DFT results

Q: What does PBE give for orthorhombic MnFePtNi in No. 25?
A: The N(E) within ~0.4 eV of EF is 0.956 states/eV per atom and the largest local magnetic moment (spin contribution) is 3.458 μB.

Task: estimate the PBE result for a neutral Ge-on-Si antisite defect (site 1 of 4) in monoclinic GeSi2N4 in No. 6 (28-atom cell).
Answer: mean radial displacement of the defect's first coordination shell (positive outward) 0.079 Å and maximum displacement of a host atom from its unrelaxed position 0.083 Å